First-principles data

At the r²SCAN+SOC level, BaSrPt2Ga2 [P-3m1] (remark: doubtful: it includes the strain energy of another functional's geometry) shows a ΔHf of -0.85 eV atom⁻¹.
At the DFT (r2SCAN) level, Ta2PtGe2 [C2/m] shows a ΔHf of -0.30 eV atom⁻¹.
According to DFT-PBEsol, AuAg3In8 [Pm-3m] has a ΔHf of -0.09 eV atom⁻¹.
At the DFT (r2SCAN) level, VB3 [R-3m] shows a ΔHf of -0.53 eV atom⁻¹.
At the PET-OMAD-S+D3(BJ) (machine-learned potential) level, a two-dimensional (2D) nanosheet of NbSe2Br2 [C2/m] (1-layer) shows a ΔHf of -0.79 eV atom⁻¹.
At the DFT (r2SCAN) level, Pb6S2Se3Te [C2/m] shows a ΔHf of -0.64 eV atom⁻¹.
At the hybrid DFT (HSE06) level, TiCuAl4 [I4/mmm] (remark: doubtful: it includes the strain energy of another functional's geometry) shows a ΔHf of -0.04 eV atom⁻¹.
At the DFT (r2SCAN) level, AgCuAl [P21/m] shows a ΔHf of -0.08 eV atom⁻¹.
According to r²SCAN+rVV10, Fe2Pt2Ni5 [C2/m] (remark: doubtful: it includes the strain energy of another functional's geometry) has a ΔHf of -0.08 eV atom⁻¹.
According to hybrid DFT (HSE06), CaNbIr2Al [I-4m2] (remark: doubtful: it includes the strain energy of another functional's geometry) has a ΔHf of -0.72 eV atom⁻¹.
According to DFT (LDA), FeAl3Si2 [Pbcn] has a ΔHf of -0.35 eV atom⁻¹.
At the vdW-DF-cx level, Mg2CdHg2Te5 [C222] (remark: doubtful: it includes the strain energy of another functional's geometry) shows a ΔHf of -0.43 eV atom⁻¹.
At the hybrid DFT (HSE06) level, MgNi6As4 [P-6m2] (remark: doubtful: it includes the strain energy of another functional's geometry) shows a ΔHf of -0.38 eV atom⁻¹.
According to r²SCAN+D3(BJ), a two-dimensional (2D) nanosheet of ZrS2IBr [P-1] (1-layer) has a ΔHf of -1.36 eV atom⁻¹.
According to revTPSS, B8P2As2Bi3Sb [Pm] (remark: doubtful: it includes the strain energy of another functional's geometry) has a ΔHf of 0.45 eV atom⁻¹.
At the r²SCAN+D3(BJ)-ATM level, a two-dimensional (2D) nanosheet of HfSn4S9Se [Cm] (1-layer) shows a ΔHf of -0.74 eV atom⁻¹.
According to MACE-MPA-0 (machine-learned potential), NiAlGe [F-43m] has a ΔHf of -0.42 eV atom⁻¹.
According to hybrid DFT (HSE06), NbMoAs3 [Cm] (remark: doubtful: it includes the strain energy of another functional's geometry) has a ΔHf of -0.44 eV atom⁻¹.
According to DFT (LDA), Sn8Ge4Pb3Si [Pm] (remark: doubtful: it includes the strain energy of another functional's geometry) has a ΔHf of 0.13 eV atom⁻¹.
At the hybrid DFT (HSE06) level, K2AgNiBr6 [R-3] (remark: doubtful: it includes the strain energy of another functional's geometry) shows a ΔHf of -1.10 eV atom⁻¹.
According to LAK, ZrCo3Ni3Si6 [Cmm2] (remark: doubtful: it includes the strain energy of another functional's geometry) has a ΔHf of -0.34 eV atom⁻¹.
According to hybrid DFT (HSE06), Au3Sb2 [Pbam] (remark: doubtful: it includes the strain energy of another functional's geometry) has a ΔHf of 0.04 eV atom⁻¹.
According to MACE-MPA-0 (machine-learned potential), La2FeGe4 [Amm2] has a ΔHf of -0.63 eV atom⁻¹.
At the DFT (r2SCAN) level, Sr2HfS4 [Pbam] shows a ΔHf of -2.20 eV atom⁻¹.
According to hybrid DFT (HSE06), PtPd3 [I4/mmm] (remark: doubtful: it includes the strain energy of another functional's geometry) has a ΔHf of -0.01 eV atom⁻¹.
At the DFT (r2SCAN) level, KSn2Se4 [Cm] shows a ΔHf of -0.71 eV atom⁻¹.
According to DFT (r2SCAN), Cr4Ni [Fmmm] (remark: doubtful: a missing or small moment may come from starting with too little spin, or none) has a ΔHf of 0.26 eV atom⁻¹.
According to r²SCAN+rVV10, Al3AsSb2 [I-4m2] has a ΔHf of -0.33 eV atom⁻¹.
According to r²SCAN+SOC, Mg3HfAu4 [P4/mmm] (remark: doubtful: it includes the strain energy of another functional's geometry) has a ΔHf of -0.59 eV atom⁻¹.
According to RPA@r²SCAN, InAu3 [Fm-3m] has a ΔHf of -0.10 eV atom⁻¹.
At the DFT-PBEsol level, Ag2SnGeSi2P6 [P1] shows a ΔHf of -0.05 eV atom⁻¹.
At the DFT (LDA) level, Y2Ni2Se [R-3m] (remark: doubtful: it includes the strain energy of another functional's geometry) shows a ΔHf of -1.01 eV atom⁻¹.